Computed values

At the HSE06 level, BaZnS₂O₈ [P-3] shows an enthalpy of formation of -2.00 eV per atom.

At the r2SCAN+rVV10 level, the Ni-Cu-Al compound NiCu₆Al [P4/mmm] shows an enthalpy of formation of -0.09 eV per atom.

According to PET-OMat-S (machine-learned potential), CoAgSn2 [P-3m1] has an enthalpy of formation of -0.01 eV per atom.

According to HSE06, tin tungsten sulfide (SnWS₄) [R3m] (remark: doubtful: it includes the strain energy of another functional's geometry) has an enthalpy of formation of -0.47 eV per atom.

According to HSE06, barium aluminum tin oxide (BaAl₂SnO₆) [R-3] has an enthalpy of formation of -2.71 eV per atom.

At the SevenNet-0+D3(BJ) (machine-learned potential) level, Bi₂Si₃Se₉ [P6₃/m] shows an enthalpy of formation of -0.27 eV per atom.

According to PBE+U, the Eu-Ag-Cu compound EuAg₂Cu₉ [P6₃/mmc] has an enthalpy of formation of -0.03 eV per atom.

According to r²SCAN, the Zr-Nb-Cr compound Zr₂Nb₃Cr [R-3m] has an enthalpy of formation of 0.11 eV per atom.

At the OFR2 level, Al₃B₄N₄P₃ [Imm2] (remark: doubtful: it includes the strain energy of another functional's geometry) shows an enthalpy of formation of -0.42 eV per atom.

At the MACE-MPA-0 (machine-learned potential) level, the Rh-Fe compound RhFe [I4₁/amd] shows an enthalpy of formation of 0.01 eV per atom.

According to LDA, V3Cr3Ge2 [R32] (remark: doubtful: it includes the strain energy of another functional's geometry) has an enthalpy of formation of -0.32 eV per atom.

At the HSE06+D3(BJ) level, InTe2 [Pa-3] shows an enthalpy of formation of -0.12 eV per atom.